First-principles data

Within r2SCAN+rVV10, a loss peak (mostly the bend of OH bonded to Si) in the infrared difference spectrum (after less before, reacting groups only, field normal to the surface, 20 cm-1 line width) of the step O-H* + SiMe3(OEt) → O-SiMe2(OEt)* + CH4 on OH-terminated amorphous SiO2 (4.1 OH nm⁻²) (1.5 nm² cell) (remark: not checked against measurements; one small patch, and a learned potential made the glass; the product may have lower forms) is found to have an infrared (IR) absorption intensity lost per simulation cell, as for one line of the same height of 24 km/mol. Within r2SCAN+rVV10, a loss peak (mostly the umbrella of CH3 bonded to O) in the infrared difference spectrum (after less before, reacting groups only, field normal to the surface, 20 cm-1 line width) of the step OMe* + H* → MeOH (earlier: MeOH dissociates at a bond to H) on bare Mo(110) (1.1 nm² cell) (remark: not checked against measurements; the product may have lower forms) is found to have an infrared (IR) absorption intensity lost per simulation cell, as for one line of the same height of 3.5 km/mol. A loss peak (mostly the antisymmetric deformation of CH3 bonded to Sn; the higher in wavenumber of 2 such) in the infrared difference spectrum (after less before, reacting groups only, field normal to the surface, 20 cm-1 line width) of the step O-SnMe3* + H2O → O-SnMe2(OH)* + CH4 (earlier: SnMe4 binds at O-H and loses Me as CH4) on OH-terminated amorphous InGaZnO4 (6.9 OH nm⁻²) (1.2 nm² cell) was studied in r2SCAN+rVV10 (remark: not checked against measurements; one small patch, and a learned potential made the glass; the product may have lower forms), where its infrared (IR) absorption intensity lost per simulation cell, as for one line of the same height equals 1.7 km/mol. A loss peak (mostly the O-H stretch of OH bonded to two Hf) in the infrared difference spectrum (after less before, reacting groups only, field normal to the surface, 20 cm-1 line width) of the step O-H* + O-Hf(OH)3* → (O)2Hf(OH)2* + H2O (earlier: HfCl4 binds at O-H and loses Cl as HCl, then H2O replaces the grafted group's Cl with OH, releasing HCl (three times)) on OH-covered monoclinic HfO2(-111) (2.3 terminal OH nm⁻², 2.3 bridging OH nm⁻²) (1.3 nm² cell) was studied in r2SCAN+rVV10 (remark: not checked against measurements; the product may have lower forms), where its infrared (IR) absorption intensity lost per simulation cell, as for one line of the same height equals 5.5 km/mol. Within r2SCAN+rVV10, a loss peak (mostly the scissor of NH2 bonded to Si; the higher in wavenumber of 2 such) in the infrared difference spectrum (after less before, reacting groups only, field normal to the surface, 20 cm-1 line width) of the step N-H* + Hf(NMe2)4 → N-Hf(NMe2)3* + HNMe2 on amorphous Si3N4 surface terminated with 4.3 NH2 and 4.3 NH groups per nm² (1.2 nm² cell) (remark: not checked against measurements; one small patch, and a learned potential made the glass; the product may have lower forms) is found to have an infrared (IR) absorption intensity lost per simulation cell, as for one line of the same height of 27 km/mol.